Simulation summary

r2SCAN meta-GGA predicts that Co_{In} in ZnInGaO4 (indium gallium zinc oxide) (R3m) has a distance from the Co atom to its nearest neighbour, O (charge +1) of 1.93 Å, a displacement of the Co atom from the lattice site (charge +1) of 0.02 Å, a distance from the Co atom to its nearest neighbour, O (charge 0) of 1.98 Å, a displacement of the Co atom from the lattice site (charge 0) of 0.03 Å, a distance from the Co atom to its nearest neighbour, O (charge -1) of 2.14 Å and a displacement of the Co atom from the lattice site (charge -1) of 0.00 Å.

HSE06 hybrid DFT predicts that Co_{Nb} in trigonal lithium niobate (remark: this charge state isn't settled) has a distance from the Co atom to its nearest neighbour, O (charge +3) of 1.81 Å, a displacement of the Co atom from the lattice site (charge +3) of 0.73 Å, a distance from the Co atom to its nearest neighbour, O (charge -3) of 2.03 Å, a displacement of the Co atom from the lattice site (charge -3) of 0.06 Å, a distance from the Co atom to its nearest neighbour, O (charge -4) of 2.02 Å and a displacement of the Co atom from the lattice site (charge -4) of 0.06 Å.